Computed values

We ran MACE-MPA-0 (machine-learned potential) on Ti2GaO (space group R3m) and found that its modulus of rigidity (Hill average) is 68.13 GPa, its E_Hill is 177.4 GPa, its elastic constant C11 is 205.2 GPa, its elastic constant C12 is 91.44 GPa, its elastic constant C13 is 122.5 GPa and its elastic constant C33 is 294.1 GPa.
We ran HSE06+D3(BJ) on AlZnCl4 (space group P-1, triclinic) and found that its modulus of rigidity (Hill average) is 7.28 GPa, its E_Hill is 17.46 GPa, its highest Gamma-point phonon wavenumber of the calculated cell is 553.6 1/cm and its Hill-averaged Poisson ratio is 0.199.
We ran vdW-DF-cx on NaNbS3 (space group R-3) and found that its modulus of rigidity (Hill average) is 14.80 GPa, its E_Hill is 38.99 GPa, its elastic constant C11 is 84.07 GPa, its elastic constant C12 is 48.03 GPa and its elastic constant C13 is 15.30 GPa.
When MgSr2P2 (space group Cmc21, orthorhombic) is calculated with PET-MAD-S 1.6 (machine-learned potential), the modulus of rigidity (Hill average) is 30.20 GPa, the E_Hill is 73.95 GPa, the Hill-averaged Poisson ratio is 0.224, the longitudinal sound velocity v_l (polycrystalline) is 5.136 km s⁻¹, the speed of sound (shear waves, polycrystal) is 3.061 km s⁻¹ and the Debye temperature Θ_D from the average sound velocity is 336.5 K.
We ran PBEsol on V4NbMo (space group F-43m, cubic) and found that its modulus of rigidity (Hill average) is 70.46 GPa, its E_Hill is 190.6 GPa, its elastic constant C11 is 305.2 GPa, its elastic constant C12 is 170.1 GPa, its elastic constant C44 is 72.46 GPa and its directionally averaged bare plasma frequency is 3.450 eV.
We ran HSE06 on CdZn3Be2Se2S2Te2 (space group P1, triclinic) and found that its modulus of rigidity (Hill average) is 30.89 GPa, its E_Hill is 79.34 GPa, its highest Gamma-point phonon wavenumber of the calculated cell is 495.7 1/cm, its excess enthalpy over a mechanical mixture of P1 Be2Zn3CdSe4Te2 and P1 Be2Zn3CdS4Te2 is 13.63 meV per atom, its Hill-averaged Poisson ratio is 0.284 and its longitudinal sound velocity v_l (polycrystalline) is 4.548 km s⁻¹.
When Li2CaOSe (space group P4/mmm) is calculated with SevenNet-l3i5 (machine-learned potential), the modulus of rigidity (Hill average) is 36.40 GPa, the E_Hill is 90.93 GPa, the elastic constant C11 is 99.46 GPa, the elastic constant C12 is 51.50 GPa, the elastic constant C13 is 30.13 GPa and the elastic constant C33 is 121.3 GPa.
We ran SevenNet-0 (machine-learned potential) on CuPt2Rh (space group Pmmm, orthorhombic) and found that its modulus of rigidity (Hill average) is 48.68 GPa, its E_Hill is 135.6 GPa, its Hill-averaged Poisson ratio is 0.393, its longitudinal sound velocity v_l (polycrystalline) is 4.156 km s⁻¹, its speed of sound (shear waves, polycrystal) is 1.747 km s⁻¹ and its Debye temperature Θ_D from the average sound velocity is 241.3 K.